1. hexagonal La-Ni-In compound LaNi2In (P6_3/mmc), yttrium substituting for lanthanum, 1 in 8: PET-OMAD-S (machine-learned potential) substitution energy -0.21 eV